Formula & Case & Theory & Remark & Thermochemical threshold E$_{th}$(0 K) [eV] \\
\hline
the gas-phase ion-pair formation e⁻ + Si(nPr)(OMe) → Si(nPr)⁺ + OCH3⁻ + e⁻ & - & B2GP-PLYP-D3(BJ)//ωB97X-D3(BJ) & not checked against measurements & 9.83 \\
the gas-phase dissociative ionization e⁻ + NbF2Cl2 → NbF2Cl⁺ + Cl + 2 e⁻ & - & ωB97M-V//ωB97X-D3(BJ) & not checked against measurements & 12.44 \\
gas-phase ion-pair formation e⁻ + InMe2(OAc) → InMe(OAc)⁺ + CH3⁻ + e⁻ & - & ωB97M-V//ωB97X-D3(BJ) & not checked against measurements & 9.22 \\
gas-phase dissociative ionization e⁻ + VO(OiPr)2 → VO(OiPr) + OiPr⁺ (rearranged) + 2 e⁻ & - & r2SCAN-D4//ωB97X-D3(BJ) & not checked against measurements & 10.40 \\
H⁻ + RuH$_3$⁺ (rearranged) ion-pair channel of gas-phase RuH$_4$ under electron impact & - & r2SCAN-D4//ωB97X-D3(BJ) & not checked against measurements & 10.18 \\
gas-phase dissociative electron attachment e⁻ + GeMe3(dmae) → GeMe2(dmae)⁻ + CH3 & dmae: 2-dimethylaminoethoxo & B2GP-PLYP-D3(BJ)//ωB97X-D3(BJ) & not checked against measurements & 1.83 \\
dissociative electron attachment to gas-phase NbOCl yielding O⁻ and NbCl & - & B2GP-PLYP-D3(BJ)//ωB97X-D3(BJ) & not checked against measurements & 6.35 \\
the gas-phase dissociative ionization e⁻ + SiF2(NCO) → SiF2 + NCO⁺ + 2 e⁻ & - & PBE0-D3(BJ)//ωB97X-D3(BJ) & not checked against measurements & 14.86 \\